Computed values

At the r2SCAN level, an In atom (bonded to 4 O and 1 H; to 6 O without the defect; 1.74 Å from the defect) at interstitial H (charge -1; as H on metal; nearest metals Zn at 1.7 Å, In at 1.7 Å, Zn at 2.5 Å, In at 3.1 Å and In at 3.3 Å) in amorphous mixed oxide of indium, gallium and zinc in the atomic proportions 5:1:3 (remark: not checked against measurements; a learned potential made the glass; usually not the lowest form at this charge; without the cell's charged background, about 0.2 eV higher per unit of positive charge; with the core hole its sign may differ) shows an initial-state In 1s binding-energy shift (relative to its element's mean in the defect-free film) of 0.00 eV and an initial-state In 1s binding-energy shift (relative to the same atom without the defect) of -0.35 eV.
At the r2SCAN level, wurtzite GaN with Ca on 8.33% of the cation sites and Sn on 8.33% of the cation sites (stress-free, one quasi-random Ga40Ca4Sn4N48 cell) (remark: not checked against measurements) shows an electromechanical coupling kt² of 2.7 %.
According to r2SCAN+rVV10//rev-vdW-DF2, adsorbed SiCl₄ on Co/Si-terminated CoSi₂(110) (remark: the same calculation in rev-vdW-DF2 missed its lab check on binding energies) has a harmonic free energy of adsorption at 10 Pa (200 °C) of 0.66 eV, a harmonic free energy of adsorption at 10 Pa (300 °C) of 0.89 eV and a harmonic free energy of adsorption at 10 Pa (400 °C) of 1.12 eV.
According to LAK on r2SCAN geometries, a Ga atom (bonded to 4 O; 3.00 Å from the defect) at interstitial H (charge -1; as H on metal; nearest metals Ga at 1.5 Å, Zn at 2.6 Å, Ga at 3.0 Å, Ga at 3.0 Å and Ga at 3.1 Å) in amorphous mixed oxide of indium, gallium and zinc in the atomic proportions 1:3:2 (remark: such values missed their lab check; a learned potential made the glass; usually not the lowest form at this charge; the sign means little, as η is near 1) has a quadrupole coupling C_Q of ⁷¹Ga of -14.2 MHz.
According to ωB97M-V//ωB97X-D3(BJ), WCl₆ + CH₃CH(CH₃)OH → W(CH₃CH(CH₃)O)Cl₅ + HCl (protonolysis, gas phase) (remark: this method missed its lab check on transition metals' reaction enthalpies) has a reaction enthalpy at 298 K of -74.9 kJ/mol, a Gibbs energy of reaction at 100 °C and 1 bar of -73.8 kJ/mol, a Gibbs energy of reaction at 200 °C and 1 bar of -72.9 kJ/mol, a Gibbs energy of reaction at 300 °C and 1 bar of -72.0 kJ/mol and a Gibbs energy of reaction at 400 °C and 1 bar of -71.1 kJ/mol.
At the r2SCAN level, Cr_Ba in tetragonal BaTiO₃ (remark: the perfect host is probably unstable at 0 K) shows a unpaired electrons (charge +4) of 0.0, a unpaired electrons (charge +3) of 1, a unpaired electrons (charge +1) of 3, a unpaired electrons (charge 0) of 4, a local moment on the Cr atom (charge +3, in its PAW sphere) of 1.06 μB and a local moment on the Cr atom (charge +1, in its PAW sphere) of 2.60 μB.
At the rev-vdW-DF2//r2SCAN+rVV10 level, the etch step *CuI + *I → CuI2(g) (the Cu is an adatom, and takes I from the terrace) on Cu(111) with 1.1 I per nm² on its terrace (0.88 nm² cell) (remark: not checked against measurements; its electronic state is in doubt; the open-shell product is less sure) shows a reaction energy (to the separated products) of 3.14 eV and a desorption energy of the gaseous product of 3.31 eV.
According to r2SCAN+rVV10, a shorted capacitor of tetragonal (P4mm) BaTiO3 (001) between Au(001) electrodes (17 cation planes thick, ending in TiO2, fcc Au strained to fit the film, abrupt single-domain model) (remark: not checked against measurements; sensitive to the k-mesh; carriers spilled into the film in r2SCAN+rVV10, so barriers and fields reflect a pinned band edge, not the interface) has an electric displacement field in the film's middle of 19.7 μC/cm².
At the ωB97M-V/C-PCM//B3LYP-D4 level, the wet-etch step in which HCl in water breaks the In-Sb bond of the InSb cluster model In(OH)₂(H₂O)-SbH₂ (pathway via initial coordination of the entering group to the metal, an alternative to the lowest one located, 3 additional explicit waters, preassembled etchant at 1 mol/L) (remark: this method missed its lab check; the vibrations don't confirm a saddle; the metal has fewer neighbors than in many solids, so may react far more easily than its film; the metal may hold too few waters; ωB97M-V's barriers on metals are below measured ones) shows a Gibbs energy barrier at 25 °C (largest rise from the reactants or any minimum reached first) of 172.6 kJ/mol.
According to PBEsol, the band of the antisymmetric Si-H stretch of SiH2 bonded to C and Si (one mode per cell) at the reacting site after the step SiH3CH3(g) → SiH2CH3* + H* (at an adatom and the nearest rest atom (bare Si and bare Si)) on clean Si(111)-2×2 with adatoms (in-plane cell area of 1.5 nm²) (remark: the product may have lower forms) has a mean length of the stretching bonds of 1.504 Å.
According to transition-state theory on r2SCAN+rVV10, the reaction La-O + NH3 → La-NH2 + H-O of one molecule with one La-O bond in non-crystalline LaAlO₃ (attack at La in 6-fold O coordination, breaking a typical 2.45 Å bond to O, which has 1 Al and 3 La nearest neighbors and bond angles of 99°, 112° and 121° with that bond) (remark: not checked against measurements; a learned potential made the glass; other bonds change too; may be several orders of magnitude too high; the search is unsure in glasses with a metal; the attacked bond doesn't fully break; a higher saddle may lie on the way; no tunnelling or back reaction) has a log10 of the rate constant in s⁻¹ (once the molecule is beside the bond, 25 °C) of 11.1 and a log10 of the rate per bond in s⁻¹ (in equilibrium with the gas at 1 bar, 25 °C) of -27.9.
According to r2SCAN on HSE06 geometries, N_C-Hᵢ in 4H-SiC (4H polytype, charge +1, spin 1/2, on the quasi-cubic site of C, about Cs symmetry, nucleus: Si with 4 C at 1.88 to 1.89 Å, 3.99 Å from the atom with the most spin) (remark: this charge is never the stable one; the isotropic part lacks core polarization) has an isotropic ²⁹Si hyperfine coupling a of -25.8 MHz and an axial ²⁹Si hyperfine coupling b (A∥ = a + 2b) of -2.69 MHz.
According to RPBE//rev-vdW-DF2, the reaction Co(acac)* → Co(CH3C(O)CHC(CH2)O)* + H* on Co/Si-terminated CoSi(100) (acac: acetylacetonate) has an activation barrier from the adsorbed reactant of 0.91 eV.
At the harmonic transition-state theory on optB88-vdW//rev-vdW-DF2 level, the reaction AlH2(Cp)* → AlH2* + (Cp)* on Al/Rh-terminated RhAl(110) (remark: the same calculation in rev-vdW-DF2 missed its lab check on barriers) shows a log10 of the forward rate constant in s⁻¹ (200 °C) of 10.6, a log10 of the forward rate constant in s⁻¹ (300 °C) of 11.1, a log10 of the forward rate constant in s⁻¹ (400 °C) of 11.5, a log10 of the backward rate constant in s⁻¹ (300 °C, per site at unit coverages) of 10.2 and a log10 of the reaction probability per collision from the gas (300 °C) of 0.0.
At the PBEsol level, Rh on Si's site in NiSi (Pnma) (remark: not checked against measurements) shows a formation energy relative to that of Rh's most stable site (extreme Ni-rich limit, where a native defect costs no energy) of 0.95 eV, a formation energy relative to that of Rh's most stable site (extreme Si-rich limit, where a native defect costs no energy) of 5.08 eV and a formation energy relative to that of Rh's most stable site (chemical potentials midway between their two extremes) of 3.02 eV.
At the r2SCAN-D4//ωB97X-D3(BJ) level, the gas-phase dissociative ionization e⁻ + APTES → CH3CH2OSi(CH2CH2)(OCH2CH3)2 + CH2NH2⁺ + 2 e⁻ (parent molecule: (3-aminopropyl)triethoxysilane) (remark: not checked against measurements) shows a thermochemical threshold energy at 0 K of 9.45 eV.